{"formula": "Ni-Cu compound Ni7Cu2", "sg": "P-31m", "case": "(11-20) surface plane, 4.3 Å thick layer", "xc": "PBEsol", "work function [eV]": 4.91}
{"formula": "Au-Sn compound Au9Sn", "sg": "C2/m", "xc": "PBEsol", "shortest distance between two atoms [Å]": 2.859}
{"formula": "hafnium indium carbide (Hf2InC)", "sg": "R3m", "case": "(11-20) surface plane, 6.6 Å thick layer", "xc": "PBEsol", "work function [eV]": 3.51}
{"formula": "Ta-Au-Al compound Ta2AuAl", "case": "film with its surfaces parallel to the (110) planes, ca. 8 Å thick, outermost aluminum exchanged for indium", "xc": "SG4", "density of states within about 0.2 eV of the Fermi level [states/eV per atom]": 0.724}
{"formula": "scandium palladium germanide (ScPdGe)", "sg": "P31m", "case": "lead at the germanium position (next to 6 Pd and 3 Sc), 1 of 9 replaced", "xc": "r2SCAN", "substitution energy [eV]": 1.16}
{"formula": "yttrium scandium indium nitride (YScIn2N4)", "sg": "I-4m2", "xc": "PBEsol", "formation energy [eV/atom]": -0.88}
{"formula": "tantalum niobium nitride (TaNbN)", "sg": "P21/m", "case": "(001) surface plane, 10.8 Å thick layer", "xc": "PBEsol", "surface energy [J/m2]": 3.22}
{"formula": "strontium manganese iron oxide (Sr2MnFeO6)", "sg": "P4/mmm", "case": "neutral vacancy on the oxygen sublattice (next to 1 Fe and 1 Mn), 40-site supercell, all Δμ = 0 relative to the elemental phases", "xc": "PBEsol", "formation energy [eV]": 1.85}
{"formula": "K2WO3S", "sg": "C2/m", "xc": "r2SCAN", "theoretical widest gap near the Fermi level [eV]": 3.870, "theoretical gap between filled and empty levels [eV]": 3.870}
{"formula": "Zn4InGaMg2", "sg": "P-1", "xc": "HISS", "volume [Å³/atom]": 18.2}
{"formula": "Rh-Co-Ga compound RhCo4Ga5", "sg": "P4/mmm", "case": "(110) surface plane, 6.1 Å thick layer", "xc": "PBEsol", "remark": "doubtful", "spin polarisation near the Fermi level [%]": -29.96}
{"formula": "YScAsTe", "sg": "Cm", "xc": "MACE-MPA-0 (machine-learned potential)", "shear modulus (Hill average) [GPa]": 42.15, "Young's modulus (Hill average) [GPa]": 104.6, "highest zone-centre vibration of the computed cell [cm⁻¹]": 211.2, "energy of mixing from Sc2AsTe and Y2AsTe in the R-3m structure [meV/atom]": 16.90, "Poisson's ratio (Hill average)": 0.241, "longitudinal speed of sound in a polycrystal [km/s]": 4.707}